Compound & Symmetry & System & Method & Remark & Result \\
\hline
Rh$_8$AlGa$_7$ & R3 & - & PBEsol & - & Γ-point frequency of the computational cell's topmost phonon branch 356.2 cm⁻¹; energy of mixing ΔE$_{mix}$ (reference states: RhAl and RhGa, both in space group P213) -0.518 meV/atom \\
WMoS$_3$Se & - & 2D sheet & r2SCAN & doubtful & electron affinity 3.97 eV \\
CoIrSi$_4$ & P4/mmm & Au$_{\mathrm{Ir}}$, 1 in 4 & BLYP & - & mean density of states in a window of roughly ±0.4 eV centred on E$_F$ 0.275 states/eV per atom \\
AuAl & I4/mcm & Zn$_{\mathrm{Al}}$, 1 in 16 & WC & - & mean density of states in a window of roughly ±0.4 eV centred on E$_F$ 0.269 states/eV per atom \\